DFT results

At the r²SCAN level, the hafnium zirconium lead arsenide HfZr₃Pb₂As₂ (P3̄m1, #164) (P-3m1 order with 0% unlike pairs) shows a V/N of 23 Å^3/atom.